Calculated properties

[r²SCAN+rVV10] RbC₄O₃SF₉ (P2₁/c, No. 14): magnitude of CQ(S) = 3.53 MHz, highest-frequency S NQR line = 1.77 MHz
[hybrid DFT (HSE06)] FeAuI₄ (I4̄, No. 82): calculated direct band gap = 1.83 eV, bandgap calculated with spin–orbit coupling (SOC) = 1.54 eV
[DFT (r2SCAN)] AgInGaBi (F4̄3m, No. 216): calculated electronic band gap = 0.00 eV
[r²SCAN+SOC] Fr₂Mg₃F₈ (C2/m, No. 12): energy separation of the spin-split valence bands = 0.00 meV, VB spin-splitting coefficient α = 0.00 eV Å, conduction band spin-splitting energy = 0.00 meV, conduction-band spin-splitting coefficient α = 0.00 eV Å